V₅W₄ (space group No. 139), Ti(V) defect (8-fold site), 1 in 15; MVS; mean density of states in a window of roughly ±0.4 eV centred on E_F: 1.003 states/eV per atom
InSe (space group Cm); rev-vdW-DF2; Hill-averaged shear modulus G_H: 14.27 GPa; modulus of elasticity (Hill average): 36.13 GPa; VRH Poisson's ratio: 0.266
Cu₁₃Ni₂ (001) (space group No. 2), 13.9 Å film; vdW-DF2 (remark: doubtful: it includes the strain energy of another functional's geometry); γ_surf: 1.6 J/m2
Mo3Al2C (space group P4132), Cr substituting for Mo, 1 in 12; GGA-PBEsol; mean density of states in a window of roughly ±0.4 eV centred on E_F: 0.654 states/eV per atom; spin polarization near the Fermi level: 5.47 %; total magnetization of the cell: 1.57 μ_B; highest spin magnetic moment among all atomic sites: 1.299 μ_B
Al₄IrNi₂Rh, (112̄0) slab, about 8 Å thick ({110} on the underlying cubic axes); N12; theoretical band gap: 0.0 eV
Li₂Na₂P₂Sr (112̄0) (space group No. 166), 8.8 Å film; GGA-PBEsol; γ_surf: 0.7 J/m2
Y2HfN3 (space group P-3m1), Zr substituting for Hf, 1 in 4; r2SCAN+SOC; substitution energy E_sub: 0.0 eV
P₄Se₃Y₈ (space group No. 12); GGA-PBEsol; mean density of states in a window of roughly ±0.4 eV centred on E_F: 0.363 states/eV per atom
La₂O₂Sn₃Y₄ (101) (space group No. 139), 4.6 Å film; vdW-DF2; mean density of states in a window of roughly ±0.2 eV centred on E_F: 0.818 states/eV per atom
WRh7 (space group Fm-3m); r²SCAN; mean density of states in a window of roughly ±0.4 eV centred on E_F: 1.027 states/eV per atom
AgCu₄Zn₅ (space group No. 123); SG4; mean density of states in a window of roughly ±0.2 eV centred on E_F: 0.257 states/eV per atom
ClLi (112̄0) (space group No. 194), 10.6 Å film; HSE12s; ionisation energy: 9.0 eV